First-principles data

| Compound | System | Functional | Remark | Shortest bond from adsorbate O to surface Ir [Å] | O-O bond length within the adsorbate [Å] |
|---|---|---|---|---|---|
| O2 adsorbed on Ir(111) precovered with 7.8 Cl per nm² | 1.03 nm² cell | rev-vdW-DF2 | the layer rearranges into a higher form than its reference, and a lower one may exist; the search may have missed a lower arrangement of the layer | 1.97 | 1.41 |